## Ba2La2Cu13 (R-3m, rhombohedral)
r²SCAN results
V/N: 22.2 A^3/atom

## cubic GaN with 20% cubic AlN, doped with 10^16.2 cm⁻³ Mg, grown at 1200 °C with anion share 1 and 10^0 bar of hydrogen, annealed at 800 °C
VASP (PBEsol with hybrid band edges) results
remark: hydrogen from H2 or its compound with the anion, whichever gives it the lower chemical potential
E_A − E_V: 0.190 eV

## SrZnSnS4 (I-4, tetragonal)
r²SCAN results
net magnetization: 0.00 Bohr magnetons per atom

## Rh3Ga2Ge5 (Fmm2, orthorhombic)
r²SCAN results
ΔE_f: -0.40 eV/atom

## LaPt (Cmcm, orthorhombic), (010) face
GGA-PBE results
WF: 2.51 eV

## 10^18.7 cm⁻³ Ga-doped Si after growth at 750 °C in 10^−1 bar of hydrogen followed by an anneal at 300 °C
VASP (PBEsol with hybrid band edges) results
common logarithm of the number of holes per cubic centimeter: 18.57
E_A − E_V: 0.0431 eV
dopant supersaturation: -0.149 eV

## ScCu2GeSi (I4mm), interstitial H
r²SCAN results
binding energy E_b of one inserted H atom: -0.96 eV
excess volume of the cell with one added H atom over the pristine cell: 2.8 Å^3
net cell magnetic moment change ΔM for one added H atom: 0.00 μB

## MgZnO2 (R-3m)
HSE results
theoretical band gap: 4.48 eV
observed: Mg0.5Zn0.5O (alloy): band gap = 4.5 eV (film)

## zinc-doped GaAs with a dopant concentration of 10^18.5 cm⁻³, annealed at 500 °C after growth at 700 °C, an anion share of 0.2 and a hydrogen partial pressure of 10^−2 bar
VASP (PBEsol) results
remark: an upper limit
log10 of the compensating charge density in cm⁻³: 12

## USn2Sb (P4/mmm, tetragonal)
r²SCAN results
V/N: 25.6 A^3/atom

## HfZr2 (C2/m)
r²SCAN results
ΔE_f: 0.01 eV/atom

## Na2SnS3 (C2/m, monoclinic)
r²SCAN results
ρ_calc: 3.40 g/cm^3
decomposition energy (negative if stable): -41 meV atom⁻¹
E_coh: 3.41 eV/atom
observed: Na2SnS3 (α (low-temperature), monoclinic, C2/c): density = 3.43 g/cm³ (calculated from X-ray cell)